Formula & System & Theory & Remark & Mean Z*_aa(W) [e] & Mean W BEC along b [e] & Average c-axis Born charge of tungsten [e] & Mean Z*_aa(O) [e] & Mean O BEC along b [e] & Average c-axis Born charge of oxygen [e] \\
\hline
perovskite SrTiO3 with 1 W substituting for Ti and 1 Sr vacancy per 4 formula units & lowest arrangement found, stress-free, space group P1, pseudocubic axes a ≤ b ≤ c & PBEsol on r²SCAN+rVV10 geometries & not checked against measurements & 9.05 & 9.03 & 8.85 & -3.19 & -3.17 & -3.07 \\
anatase TiO2:Be,W (1 Be and 1 W at Ti sites, 8-formula-unit cell) & lowest arrangement found, stress-free, space group P1, the ideal anatase cell's axes a ≤ b & PBEsol on r²SCAN+rVV10 geometries & not checked against measurements & 5.99 & 6.04 & 7.36 & -2.93 & -2.98 & -2.63 \\